Simulation summary

compound	space group	system	method	result
rhombohedral In3GaO6 (indium gallium oxide)	No. 146	-	r2SCAN+rVV10	ΔH_f -1.93 eV/atom
orthorhombic Mg4TeSe3	No. 31	-	r2SCAN+rVV10	density 3.46 g/cm³; energy above the convex hull of competing phases 22 meV atom⁻¹; cohesive energy 3.57 eV/atom
tetragonal Ga2GeS	No. 122	-	r2SCAN, at 300 K with vibrations	equilibrium volume at room temperature (r2SCAN + phonons) 22.29 Å³ per atom
NbMoB	Cmcm	-	r2SCAN with the coupling to phonons	electronic heat capacity coefficient calculated with r2SCAN, after any correction for spin-orbit interaction 3.47 mJ/(mol K²)
Y6RhS5	C2/m	-	r²SCAN	r2SCAN electron-phonon resistivity at room temperature in the lowest-resistivity direction 87.93 uOhm cm
cubic Mg4Ta6O19 (magnesium tantalum oxide)	No. 197	-	the Bethe-Salpeter equation (on r2SCAN's bands)	Bethe-Salpeter binding energy E_b of the first singlet exciton 0.667 eV; E(S_1) − E(T_1) 30.6 meV; first bright exciton's oscillator strength in its most strongly absorbed polarisation 2.3 per nm³; total oscillator strength density of the lowest-lying bright exciton 2.26 per nm³; energy difference ΔE between the first non-dark singlet state and the lowest singlet state 104 meV; energy of the first bright exciton relative to the lowest singlet exciton 104 meV
orthorhombic Au8SnS6 (gold tin sulfide)	No. 33	-	r²SCAN	V/N 24.7 Å³ per atom
triclinic CdP4O11	No. 2	-	r2SCAN+rVV10	ΔH_f -2.19 eV/atom
Ag2CdGeS4	Pna21	temperature: 300, mass of: S, mass: 24.0	Boltzmann equation in r2SCAN, with S's mass set to 24	Tr(κ_ph)/3 at room temperature from the phonon Boltzmann equation at the r2SCAN level, with one atomic species assigned a different mass 0.47 W/m·K; largest principal value of the r2SCAN BTE lattice thermal conductivity tensor at room temperature with the mass of one element artificially altered 0.51 W/m·K; lattice thermal conductivity along the least conductive direction at room temperature (BTE, r2SCAN, one element's atomic mass modified) 0.43 W/m·K; lattice thermal conductivity anisotropy κ_max/κ_min at room temperature with one element's mass changed (BTE, r2SCAN) 1.18; direction-averaged κ_L at room temperature without isotope scattering (r2SCAN phonon BTE, modified atomic mass for one element) 0.48 W/m·K; average phonon linewidth-to-frequency ratio at room temperature from the r2SCAN Boltzmann transport equation with the mass of one element modified 5.04 %
SbNS2F6	C2/m	(111) surface	r2SCAN+rVV10	surface energy per unit area 0.20 J/m²
hexagonal La3Pd2In3 intermetallic	No. 189	(11-20) surface	r²SCAN	surface energy per unit area 0.96 J/m²
rhombohedral ZnInGaO4 (zinc indium gallium oxide)	No. 160	-	strained cells' stresses (r2SCAN)	longitudinal elastic constant supplied to AMSET 264 GPa